[r²SCAN+D4] monoclinic germanium arsenide: compression modulus = 32 GPa
[r²SCAN+rVV10] Na5BaI7 (Cmcm): compression modulus = 19 GPa
[r²SCAN+rVV10] KCuSc2Se4 (Cmcm): compression modulus = 57 GPa
[r2SCAN] Ba7Sr8Pb(O2)16 (P1): compression modulus = 69 GPa
[r²SCAN+U] BaCoTeO6 (P312): compression modulus = 104 GPa
[r²SCAN+rVV10] Y2CuSi (Amm2): compression modulus = 79 GPa
[r²SCAN+rVV10] Na2HfSi2O7 (P-1): compression modulus = 79 GPa
[r2SCAN] Sc2In2N (R-3m): compression modulus = 91 GPa